Computed values

Formula	Space group	System	Functional	Remark	Result
Sr2ZrTaO6	#225	constrained to the Ba2ZrTaO6 lattice	r²SCAN	-	electronic DOS in a window of about ±0.2 eV centered on the Fermi energy 0.209 states/eV per atom; G_VRH 77.56 GPa; VRH-averaged elastic modulus E 198.3 GPa; C11 305.5 GPa; C12 71.03 GPa; C44 58.48 GPa
Ta6Mo	#139	at a pressure of 3 GPa	r²SCAN	-	electronic DOS in a window of about ±0.2 eV centered on the Fermi energy 1.121 states/eV per atom
Nb5Au3	#123	-	HSE06	-	electronic DOS in a window of about ±0.2 eV centered on the Fermi energy 0.459 states/eV per atom; C11 294.4 GPa; C12 123.0 GPa; C13 142.7 GPa; C33 304.8 GPa; C44 81.03 GPa
MoSn2S4Se2	#12	-	r²SCAN+rVV10	-	electronic DOS in a window of about ±0.2 eV centered on the Fermi energy 0.191 states/eV per atom; spin polarisation near the Fermi level 65.52 %; maximum site-projected spin moment 1.644 μB
W8Pt	#139	-	PBEsol	-	electronic DOS in a window of about ±0.2 eV centered on the Fermi energy 0.795 states/eV per atom; G_VRH 108.5 GPa; VRH-averaged elastic modulus E 291.8 GPa; C11 423.3 GPa; C12 264.8 GPa; C13 247.2 GPa
Rh5PtNi4	P3m1	-3.6% uniaxial strain along [0001]	LDA	-	electronic DOS in a window of about ±0.2 eV centered on the Fermi energy 1.878 states/eV per atom; spin polarisation near the Fermi level -2.84 %; maximum site-projected spin moment 0.597 μB
Co3Pt4Cu	#123	-	optB88-vdW	-	electronic DOS in a window of about ±0.2 eV centered on the Fermi energy 1.007 states/eV per atom; spin polarisation near the Fermi level -59.47 %; maximum site-projected spin moment 1.837 μB
bismuth monotelluride (BiTe)	#225	-	OFR2	doubtful	electronic DOS in a window of about ±0.2 eV centered on the Fermi energy 0.812 states/eV per atom
InAgTeSe	#10	constrained to the YAgTeSe lattice	r²SCAN	-	electronic DOS in a window of about ±0.2 eV centered on the Fermi energy 0.073 states/eV per atom
Mg4Rh2PtAu	#166	-	HSE06	-	electronic DOS in a window of about ±0.2 eV centered on the Fermi energy 0.125 states/eV per atom
TaCu2	#227	-	BLYP	-	electronic DOS in a window of about ±0.2 eV centered on the Fermi energy 1.673 states/eV per atom
TiAg2Al	Fm-3m	-	PBEsol	-	electronic DOS in a window of about ±0.2 eV centered on the Fermi energy 0.562 states/eV per atom; mean Fermi speed 4.020 10⁵ m/s; G_VRH 32.48 GPa; VRH-averaged elastic modulus E 89.94 GPa; C11 137.6 GPa; C12 125.8 GPa
NiCu6	#12	uniaxially strained by +1.5% along [010]	HSE12	-	electronic DOS in a window of about ±0.2 eV centered on the Fermi energy 0.234 states/eV per atom; E_strain 0.570 meV/atom; σ_uniaxial (tensile > 0) 1.208 GPa
cubic perovskite SrTaO3	-	biaxially strained by +3% in the (110) plane	PBEsol	-	electronic DOS in a window of about ±0.2 eV centered on the Fermi energy 0.235 states/eV per atom; E_strain 19.94 meV/atom; average in-plane stress (tensile positive) 8.101 GPa
fcc ruthenium metal	-	+1% (111) biaxial strain, out-of-plane dimension fixed	r²SCAN	-	electronic DOS in a window of about ±0.2 eV centered on the Fermi energy 1.067 states/eV per atom; mean Fermi speed 6.919 10⁵ m/s; E_strain 6.756 meV/atom; average in-plane stress (tensile positive) 7.736 GPa
BaNiCu2	#160	-	PBEsol	-	electronic DOS in a window of about ±0.2 eV centered on the Fermi energy 0.562 states/eV per atom; mean Fermi speed 4.846 10⁵ m/s
Hf2NiSi2	C2/m	-2.4% biaxial strain in the (001) plane	AM05	-	electronic DOS in a window of about ±0.2 eV centered on the Fermi energy 0.504 states/eV per atom
V6NiBi2	#189	-	PBEsol+SOC	-	electronic DOS in a window of about ±0.2 eV centered on the Fermi energy 1.152 states/eV per atom
Y3Fe2B2N3	#139	spin-paired calculation	PBEsol	-	electronic DOS in a window of about ±0.2 eV centered on the Fermi energy 0.526 states/eV per atom; E − EFM (reference started ferromagnetic) 124.7 meV per Fe atom
ScFeCo	#74	-	r²SCAN	-	electronic DOS in a window of about ±0.2 eV centered on the Fermi energy 0.515 states/eV per atom; spin polarisation near the Fermi level -33.11 %; maximum site-projected spin moment 2.591 μB
Pd2AgCu2In	P-6m2	-	LDA+SOC	-	electronic DOS in a window of about ±0.2 eV centered on the Fermi energy 0.362 states/eV per atom
FeAlSn	#107	-	WC	-	electronic DOS in a window of about ±0.2 eV centered on the Fermi energy 0.207 states/eV per atom; mean Fermi speed 5.586 10⁵ m/s; spin polarisation near the Fermi level 79.28 %; maximum site-projected spin moment 1.138 μB
Lu2Co3NiSi4	#21	-	LDA	-	electronic DOS in a window of about ±0.2 eV centered on the Fermi energy 0.652 states/eV per atom
Pb4SiGe3	#25	constrained to the Sn4SiGe3 lattice	SOGGA	-	electronic DOS in a window of about ±0.2 eV centered on the Fermi energy 0.233 states/eV per atom
SrAuAs	#187	-	PBEsol	-	electronic DOS in a window of about ±0.2 eV centered on the Fermi energy 0.254 states/eV per atom; mean Fermi speed 3.870 10⁵ m/s
LaZnAl2Ge	#107	-	r²SCAN	-	electronic DOS in a window of about ±0.2 eV centered on the Fermi energy 0.490 states/eV per atom
RhPdNi2Si2	P4mm	-	PBEsol	-	electronic DOS in a window of about ±0.2 eV centered on the Fermi energy 0.336 states/eV per atom
Zr3CrN4	#166	-	PBEsol	-	electronic DOS in a window of about ±0.2 eV centered on the Fermi energy 0.285 states/eV per atom; spin polarisation near the Fermi level -21.49 %; maximum site-projected spin moment 2.009 μB
MnAu2Sn	#225	-	PBEsol+SOC	-	electronic DOS in a window of about ±0.2 eV centered on the Fermi energy 0.335 states/eV per atom; maximum site-projected spin moment 3.895 μB; maximum on-site orbital magnetic moment (absolute value) 0.014 μB
PtPd3P	#12	biaxially strained by +2% in the (001) plane	PBEsol	-	electronic DOS in a window of about ±0.2 eV centered on the Fermi energy 0.448 states/eV per atom; E_strain 11.88 meV/atom; average in-plane stress (tensile positive) 6.395 GPa
WAlO4	#65	[010] axis strained by +1.5%, remaining dimensions unchanged	r²SCAN+SOC	-	electronic DOS in a window of about ±0.2 eV centered on the Fermi energy 0.175 states/eV per atom
niobium metal (Nb)	-	under +1.8% shear between [110] and [001]	MS1	-	electronic DOS in a window of about ±0.2 eV centered on the Fermi energy 1.522 states/eV per atom; mean Fermi speed 5.629 10⁵ m/s